Calculated properties

C15 yttrium dialuminide; r2SCAN meta-GGA; mass density: 3.92 g/cm3; decomposition energy ΔEd (compound minus competing phases): -93 meV per atom; atomisation energy per atom: 4.36 eV atom⁻¹; DOS at EF: 0.58 per eV per atom [experimental value: density 3.933 g/cm³ (X-ray density)]